Calculated properties

## trigonal Mg2ZrN2 (space group P-3m1)
r2SCAN+rVV10 results
dip position in the reflection spectrum: 450 nm
reflectance at the dip: 16 %

## SrMg2InSn2 (space group P-3m1)
DFT (r2SCAN) results
dip position in the reflection spectrum: 410 nm
reflectance at the dip: 63 %

## SrNiSn2 (space group R-3m)
DFT (r2SCAN) results
dip position in the reflection spectrum: 520 nm
reflectance at the dip: 36 %

## YPtSi (space group P-6m2)
DFT (r2SCAN) results
dip position in the reflection spectrum: 400 nm
reflectance at the dip: 16 %

## orthorhombic Ti2RhPd5 (space group Pbam)
DFT (r2SCAN) results
dip position in the reflection spectrum: 470 nm
reflectance at the dip: 60 %

## La2YBi3 (space group P-3m1)
r2SCAN+rVV10 results
dip position in the reflection spectrum: 630 nm
reflectance at the dip: 39 %

## tetragonal CaZrBi (space group P4/nmm)
r2SCAN+rVV10 results
dip position in the reflection spectrum: 600 nm
reflectance at the dip: 31 %

## cubic MgPtCuAl (space group F-43m)
DFT (r2SCAN) results
dip position in the reflection spectrum: 520 nm
reflectance at the dip: 36 %

## tetragonal BaCu4As3 (space group P4/mmm)
DFT (r2SCAN) results
dip position in the reflection spectrum: 480 nm
reflectance at the dip: 18 %

## tetragonal TaNbSe (space group P4/nmm)
r2SCAN+rVV10 results
dip position in the reflection spectrum: 440 nm
reflectance at the dip: 39 %

## NiGaS2 (space group R3m)
DFT (r2SCAN) results
dip position in the reflection spectrum: 470 nm
reflectance at the dip: 24 %

## Mg3Ni2In (space group Fd-3m)
DFT (r2SCAN) results
dip position in the reflection spectrum: 480 nm
reflectance at the dip: 57 %

## Ca2Ag3Al (space group P63/mmc)
DFT (r2SCAN) results
dip position in the reflection spectrum: 690 nm
reflectance at the dip: 64 %

## cubic Sc2RhAl (space group Fm-3m)
DFT (r2SCAN) results
dip position in the reflection spectrum: 580 nm
reflectance at the dip: 28 %

## Mg3Rh3In2 (space group Pmmm)
DFT (r2SCAN) results
dip position in the reflection spectrum: 400 nm
reflectance at the dip: 38 %

## monoclinic MgZr2S4 (space group P2/m)
DFT (r2SCAN) results
dip position in the reflection spectrum: 630 nm
reflectance at the dip: 9 %